crystal & symmetry & theory & result \\
\hline
Ge1 Ru5 & Cmmm & DFT-r2SCAN & average volume per atom 13.8 Å³ per atom \\
Sr2IrCoSi2 & P-4m2 & DFT-r2SCAN & average volume per atom 24.0 Å³ per atom \\
Co3 Ga1 & Fm-3m & MACE-MPA-0 (machine-learned potential) & v_L (polycrystal) 5.659 km s⁻¹; transverse sound velocity v_t of the polycrystalline aggregate 2.662 km s⁻¹; elastic Debye temperature θ_D 393.8 K \\
Cl6 In2 Mn1 Pb1 & R-3 & DFT-r2SCAN & electron effective mass m* 0.69 m_0 \\